formula	method	remark	segregation energy from the same defect in bulk RhAl (negative if bound) [eV]
diffusion of the pair of substitutional Cl and a vacancy on Rh sites along the Σ3 (112)[1-10] symmetric tilt grain boundary in CsCl-type RhAl	r2SCAN meta-GGA	not checked against measurements	-1.66